| Crystal | Space group | Functional | Elastic constant C44 [GPa] | Poisson's ratio (Hill average) | Longitudinal speed of sound in a polycrystal [km/s] | Transverse speed of sound in a polycrystal [km/s] | Elastic Debye temperature [K] |
|---|---|---|---|---|---|---|---|
| tetragonal YCo4Sn6 | I-42m | MACE-MPA-0 (machine-learned potential) | 45.60 | 0.300 | 4.440 | 2.373 | 295.5 |
| Ca4RuO6 | R-3c | SevenNet-l3i5 (machine-learned potential) | 47.79 | 0.326 | 6.311 | 3.208 | 454.5 |
| KAgSe | P4/nmm | DFT (PBEsol) | 12.70 | 0.290 | 3.187 | 1.734 | 196.6 |
| RuNi4Ga5 | P4/mmm | MACE-MPA-0 (machine-learned potential) | 72.72 | 0.360 | 5.048 | 2.362 | 338.8 |